Calculated properties

PBE predicts that the (010) facet of Nb-W compound NbW<sub>2</sub> in Fmmm (6.8 Å slab) has a density of states within about 0.2 eV of the Fermi energy of 1.037 states/eV per atom. RPBE gives the (11-20) EuGe2-type BaSi<sub>2</sub> surface (6.1 Å slab) a density of states within about 0.2 eV of the Fermi energy of 0.578 states/eV per atom. r2SCAN gives the Ni-Cu compound NiCu<sub>3</sub> in R-3m (remark: doubtful: the cells may be in different spin or electronic states, so their differences needn't come from the stated change) a density of states within about 0.2 eV of the Fermi energy of 0.486 states/eV per atom. WC gives a (111)-cut slab of Nb-Ir compound NbIr<sub>3</sub> (film thickness ~9 Å) a density of states within about 0.2 eV of the Fermi energy of 0.804 states/eV per atom. PBE gives the (100) facet of lanthanum palladium antimonide (LaPd<sub>2</sub>Sb<sub>2</sub>) in P4/nmm (9.4 Å slab) a density of states within about 0.2 eV of the Fermi energy of 0.564 states/eV per atom. r2SCAN predicts that the (100) surface of NbWO4 in P-421m (7.4 Å film) has a density of states within about 0.2 eV of the Fermi energy of 0.128 states/eV per atom. PBE predicts that the (110) fcc Cu surface (3.8 Å slab) (remark: doubtful) has a density of states within about 0.2 eV of the Fermi energy of 0.345 states/eV per atom. r2SCAN gives the (11-20) AlB2-type HfB<sub>2</sub> surface (6.3 Å slab) a density of states within about 0.2 eV of the Fermi energy of 0.326 states/eV per atom. r2SCAN predicts that the (010) FeB-type LaSi surface in Pnma (6.0 Å slab) has a density of states within about 0.2 eV of the Fermi energy of 1.001 states/eV per atom. WC+SOC predicts that Au in I4/mmm has a density of states within about 0.2 eV of the Fermi energy of 0.299 states/eV per atom and a Fermi velocity averaged over the Fermi surface of 13.07 10⁵ m/s. optB88-vdW predicts that the (101) C16 Al<sub>2</sub>Cu surface (7.5 Å slab) has a density of states within about 0.2 eV of the Fermi energy of 0.373 states/eV per atom. PBE predicts that a (110)-cut slab of Mg-Cd compound MgCd (~8 Å thick, outermost Cd replaced by Sc) has a density of states within about 0.2 eV of the Fermi energy of 0.756 states/eV per atom. rev-vdW-DF2 predicts that the (100) facet of yttrium platinum silicide (YPt<sub>2</sub>Si<sub>2</sub>) in P4/nmm (4.2 Å slab) has a density of states within about 0.2 eV of the Fermi energy of 0.572 states/eV per atom. rev-vdW-DF2 gives CoTe2 in P-3m1 a density of states within about 0.2 eV of the Fermi energy of 0.502 states/eV per atom and a Fermi velocity averaged over the Fermi surface of 5.703 10⁵ m/s. PBEsol gives the (110) facet of Pt-In-Ga compound PtInGa in F-43m (11.1 Å slab) (remark: doubtful) a density of states within about 0.2 eV of the Fermi energy of 0.482 states/eV per atom. PBEsol predicts that the (100) facet of Au-Cu-Sn compound Au<sub>3</sub>CuSn<sub>4</sub> in C2/m (5.4 Å slab) has a density of states within about 0.2 eV of the Fermi energy of 0.479 states/eV per atom. PBE+D3(BJ) gives HfTaSe<sub>2</sub>Te<sub>2</sub> in Pm a density of states within about 0.2 eV of the Fermi energy of 0.455 states/eV per atom. PBEsol gives the (101) facet of tungsten boride (W<sub>2</sub>B) in I4/mcm (7.2 Å slab) a density of states within about 0.2 eV of the Fermi energy of 0.558 states/eV per atom. r2SCAN predicts that the (111) L12 TiPt<sub>3</sub> surface in Pm-3m (9.0 Å slab) has a density of states within about 0.2 eV of the Fermi energy of 0.481 states/eV per atom. AM05 gives the (10-10) facet of tantalum nitride (TaN) in P6<sub>3</sub>/mmc (10.2 Å slab) a density of states within about 0.2 eV of the Fermi energy of 0.417 states/eV per atom. r2SCAN gives the Ni-Cu compound NiCu<sub>6</sub> in C2/m a density of states within about 0.2 eV of the Fermi energy of 0.409 states/eV per atom. PBE predicts that alpha-ZrSi has a density of states within about 0.2 eV of the Fermi energy of 0.267 states/eV per atom. LDA predicts that a sheet of MgNSe3 in R-3 (2 layers) has a density of states within about 0.2 eV of the Fermi energy of 0.182 states/eV per atom. PBE gives tantalum niobium nitride (TaNbN<sub>2</sub>) in P-6m2 a density of states within about 0.2 eV of the Fermi energy of 0.074 states/eV per atom. PBE predicts that the (010) facet of tungsten tantalum oxide (WTa<sub>3</sub>O<sub>8</sub>) in Cmmm (7.1 Å slab) has a density of states within about 0.2 eV of the Fermi energy of 0.626 states/eV per atom. r2SCAN gives the (001) cubic NiAs<sub>2</sub> surface (8.7 Å slab) a density of states within about 0.2 eV of the Fermi energy of 0.352 states/eV per atom. vdW-DF2 gives the (110) CsCl-type CoTi surface (10.5 Å slab) a density of states within about 0.2 eV of the Fermi energy of 0.880 states/eV per atom, a spin polarization ratio near the Fermi energy of 30.34 % and a largest local spin magnetic moment μ<sub>spin</sub> of 0.746 μB. PBEsol gives the (111) pyrite-type PdSe<sub>2</sub> surface (7.2 Å slab) a density of states within about 0.2 eV of the Fermi energy of 0.674 states/eV per atom. PBE predicts that the Ag-Cu-In compound Ag<sub>2</sub>CuIn in P3m1 has a density of states within about 0.2 eV of the Fermi energy of 0.273 states/eV per atom and a Fermi velocity averaged over the Fermi surface of 10.74 10⁵ m/s. LDA predicts that the (100) surface of ZrTiN in Pmn21 (6.3 Å film) has a density of states within about 0.2 eV of the Fermi energy of 1.021 states/eV per atom. PBE gives niobium tungsten carbide (NbW<sub>3</sub>C<sub>4</sub>) in Imm2 a density of states within about 0.2 eV of the Fermi energy of 0.392 states/eV per atom. LDA predicts that the (010) facet of Nb-Sn compound NbSn<sub>2</sub> in Fddd (5.0 Å slab) has a density of states within about 0.2 eV of the Fermi energy of 0.707 states/eV per atom.